crystal  case  theory  remark  Si 2p3/2 core ionization energy (relative to the vacuum level of the surface with no adsorbate, calibrated using one experimental peak) [eV]
hydroxylated hexagonal La2O3(0001) (10.0 OH/nm²)  Si atom (in C3H9Si; bonded to 3 C, and to O of the surface) of reacted SiMe3Cl (split into C3H9Si (on O) and Cl (on La)), adsorbed at a surface density of 0.83 × 10¹⁴ per cm²  r²SCAN ΔSCF on r²SCAN+rVV10 geometries  its lab check passed, but had no case like this; one of several forms of this termination; the surface is metastable, as it has a lower form; other products may be lower; a little less sure, as it converged slowly  104.28